Relaxed structures from a DFT study of (benzene)(1,3-cyclohexadiene)ruthenium adsorbed on bare RuAl(110)

They can include metastable forms and reference structures, such as a clean host or a free molecule. Learned potentials proposed many of the starting structures, and made any amorphous part.

A slab (Al32C12H14Ru33), relaxed in r2SCAN+rVV10 with the first 32 atoms held:
91
Lattice="11.9071 0 0 -5.9535 8.4196 0 0 0 27" pbc="T T F"
Al 1.488 0 5
Al 4.465 0 5
Al 7.442 0 5
Al 10.419 0 5
Ru 0 2.105 5
Ru 2.977 2.105 5
Ru 5.954 2.105 5
Ru 8.93 2.105 5
Al -1.488 4.21 5
Al 1.488 4.21 5
Al 4.465 4.21 5
Al 7.442 4.21 5
Ru -2.977 6.315 5
Ru 0 6.315 5
Ru 2.977 6.315 5
Ru 5.954 6.315 5
Ru 0 0 7.105
Ru 2.977 0 7.105
Ru 5.954 0 7.105
Ru 8.93 0 7.105
Al -1.488 2.105 7.105
Al 1.488 2.105 7.105
Al 4.465 2.105 7.105
Al 7.442 2.105 7.105
Ru -2.977 4.21 7.105
Ru 0 4.21 7.105
Ru 2.977 4.21 7.105
Ru 5.954 4.21 7.105
Al -4.465 6.315 7.105
Al -1.488 6.315 7.105
Al 1.488 6.315 7.105
Al 4.465 6.315 7.105
Al 4.445 0.005 9.196
Al 7.479 0.013 9.221
Ru 0.004 2.072 9.205
Ru 2.972 2.096 9.217
Ru 5.952 2.083 9.205
Ru 8.924 2.132 9.217
Al -1.456 4.192 9.192
Al 1.461 4.192 9.177
Al 4.492 4.192 9.202
Al 7.422 4.196 9.234
Ru -2.958 6.296 9.156
Ru 0.018 6.329 9.152
Ru 2.965 6.296 9.175
Ru 5.934 6.332 9.193
Al -4.433 8.41 9.229
Al 10.376 0.007 9.256
Al -4.397 6.242 11.118
Al -1.451 6.309 11.108
Al 10.42 2.072 11.249
Ru 2.92 4.142 11.244
Al 1.481 6.335 11.225
Al 4.321 6.281 11.226
Ru 5.93 0.031 11.251
Al 1.48 2.044 11.301
Al 4.457 2.107 11.288
Al 7.421 2.148 11.276
Ru 0.024 4.19 11.313
Ru -2.912 4.253 11.437
Ru 5.907 4.3 11.367
Ru 5.993 8.346 11.371
Ru 8.879 0.04 11.516
Ru -2.932 8.315 11.542
C -1.984 5.52 13.141
Ru 5.963 6.763 13.111
C -1.931 7.042 13.151
H -0.946 7.428 13.444
C -3.225 4.877 13.509
H -1.062 5.054 13.511
C 2.901 7.453 13.554
C 8.976 0.439 13.704
H 11.063 1.075 13.656
H 1.917 7.021 13.728
C -3.057 7.781 13.692
H 8.778 3.881 13.944
H 8.062 0.959 13.975
H 3.756 5.498 14
C 4.008 6.558 13.993
H 3.137 0.329 14.125
C 7.616 5.673 14.127
C 10.232 0.984 14.367
C -4.134 7.068 14.354
H 10.045 1.99 14.755
H 6.986 5.114 14.817
C 4.93 7.056 14.97
H -4.521 7.521 15.259
C 10.709 0.046 15.477
H 5.314 6.347 15.704
H -0.267 0.427 15.909
H 9.97 0.033 16.292

A slab (Al32C12H14Ru33), relaxed in rev-vdW-DF2 with the first 32 atoms held:
91
Lattice="11.9714 0 0 -5.9857 8.465 0 0 0 27.1458" pbc="T T F"
Al 1.496 0 5.027
Al 4.489 0 5.027
Al 7.482 0 5.027
Al 10.475 0 5.027
Ru 0 2.116 5.027
Ru 2.993 2.116 5.027
Ru 5.986 2.116 5.027
Ru 8.978 2.116 5.027
Al -1.496 4.233 5.027
Al 1.496 4.233 5.027
Al 4.489 4.233 5.027
Al 7.482 4.233 5.027
Ru -2.993 6.349 5.027
Ru 0 6.349 5.027
Ru 2.993 6.349 5.027
Ru 5.986 6.349 5.027
Ru 0 0 7.143
Ru 2.993 0 7.143
Ru 5.986 0 7.143
Ru 8.978 0 7.143
Al -1.496 2.116 7.143
Al 1.496 2.116 7.143
Al 4.489 2.116 7.143
Al 7.482 2.116 7.143
Ru -2.993 4.233 7.143
Ru 0 4.233 7.143
Ru 2.993 4.233 7.143
Ru 5.986 4.233 7.143
Al -4.489 6.349 7.143
Al -1.496 6.349 7.143
Al 1.496 6.349 7.143
Al 4.489 6.349 7.143
Al 4.466 0.003 9.243
Al -1.469 4.213 9.239
Al 1.471 4.212 9.216
Al 4.514 4.214 9.244
Ru -2.974 6.329 9.205
Ru 2.979 6.331 9.221
Ru 0.019 6.363 9.197
Ru 5.965 6.367 9.24
Al 7.522 0.013 9.263
Al 10.43 0.006 9.304
Ru 0.003 2.078 9.253
Ru 2.988 2.103 9.268
Ru 5.984 2.096 9.255
Ru 8.972 2.144 9.267
Al 7.465 4.219 9.282
Al -4.455 8.453 9.278
Al -4.422 6.273 11.193
Al -1.452 6.339 11.179
Ru 5.968 0.033 11.29
Al 10.475 2.086 11.326
Ru 0.036 4.207 11.342
Ru 2.933 4.157 11.288
Al 4.334 6.308 11.291
Al 1.484 6.364 11.3
Al 1.487 2.043 11.384
Al 4.479 2.111 11.375
Al 7.465 2.169 11.357
Ru 5.931 4.316 11.408
Ru 6.019 8.394 11.416
Ru -2.929 4.276 11.497
Ru 8.919 0.039 11.563
Ru -2.951 8.354 11.599
C -2.03 5.555 13.232
Ru 5.973 6.793 13.172
C -1.975 7.074 13.239
H -0.984 7.467 13.527
C -3.272 4.904 13.588
H -1.101 5.082 13.594
C 2.897 7.509 13.611
H 11.105 1.09 13.708
C 9.007 0.456 13.759
H 1.903 7.078 13.788
C -3.104 7.822 13.766
H 8.086 0.982 14.033
H 8.794 3.905 14.034
H 3.742 5.542 14.066
C 4.003 6.609 14.054
H 3.12 0.331 14.206
C 7.622 5.705 14.196
C 10.267 1 14.426
C -4.193 7.107 14.421
H 10.08 2.014 14.82
H 6.99 5.142 14.894
C 4.93 7.108 15.034
H -4.576 7.563 15.336
C 10.744 0.058 15.538
H 5.31 6.393 15.776
H -0.289 0.44 15.975
H 9.999 0.048 16.36

A slab (Al32C12H14Ru33), relaxed in vdW-DF2 with the first 32 atoms held:
91
Lattice="12.2309 0 0 -6.1155 8.6486 0 0 0 27.7344" pbc="T T F"
Al 1.528 0 5.136
Al 4.586 0 5.136
Al 7.644 0 5.136
Al 10.702 0 5.136
Ru 0 2.162 5.136
Ru 3.058 2.162 5.136
Ru 6.116 2.162 5.136
Ru 9.173 2.162 5.136
Al -1.529 4.324 5.136
Al 1.529 4.324 5.136
Al 4.586 4.324 5.136
Al 7.644 4.324 5.136
Ru -3.058 6.487 5.136
Ru 0 6.487 5.136
Ru 3.058 6.487 5.136
Ru 6.116 6.487 5.136
Ru 0 0 7.298
Ru 3.058 0 7.298
Ru 6.116 0 7.298
Ru 9.173 0 7.298
Al -1.528 2.162 7.298
Al 1.529 2.162 7.298
Al 4.586 2.162 7.298
Al 7.644 2.162 7.298
Ru -3.058 4.324 7.298
Ru 0 4.324 7.298
Ru 3.058 4.324 7.298
Ru 6.116 4.324 7.298
Al -4.586 6.487 7.298
Al -1.528 6.487 7.298
Al 1.529 6.487 7.298
Al 4.586 6.487 7.298
Al 4.592 0.01 9.423
Al 7.637 0.011 9.425
Ru -0.001 2.147 9.446
Ru 3.063 2.167 9.431
Ru 9.171 2.164 9.431
Al -1.514 4.312 9.433
Al 1.517 4.315 9.43
Ru -3.029 6.481 9.408
Ru 0 6.485 9.419
Ru 3.031 6.488 9.407
Al 4.584 8.644 9.449
Ru 6.115 2.178 9.455
Al 4.588 4.332 9.456
Al 7.637 4.33 9.458
Ru 6.115 6.487 9.502
Al -4.586 8.642 9.453
Ru 6.11 0.024 11.577
Ru 3.14 0.056 11.574
Ru 9.101 0.069 11.58
Al 1.498 2.079 11.578
Al 10.752 2.088 11.605
Al 4.626 2.247 11.621
Al 7.588 2.234 11.624
Ru -2.994 4.25 11.571
Ru 0.007 4.296 11.601
Ru 2.987 4.277 11.575
Al -4.3 6.484 11.576
Al -1.48 6.476 11.579
Al 1.485 6.502 11.57
Al 4.317 6.497 11.581
Ru 6.105 4.499 11.729
Ru 6.106 8.491 11.704
Ru 6.189 6.495 13.299
H 1.182 0.746 14.54
H -0.441 3.296 14.8
H 2.043 3.487 14.863
H -3.193 7.787 14.888
C 0.027 4.257 14.975
C 1.426 4.364 15.019
H -1.847 5.31 15.156
C -0.767 5.394 15.189
H 7.889 5.517 15.201
C 7.35 6.461 15.225
C 2.026 5.606 15.264
H 3.105 5.688 15.274
C -0.165 6.635 15.435
C 1.232 6.741 15.468
C 1.256 0.366 15.573
C 5.975 6.443 15.556
H -0.779 7.514 15.589
C -4.047 7.692 15.566
H 1.697 7.704 15.641
H 5.475 5.493 15.726
C 12.086 0.195 16.117
H 1.798 1.132 16.137
C 5.325 7.658 16.062
H 4.299 7.578 16.404
H -0.654 1.075 16.496
H -3.632 7.526 16.572
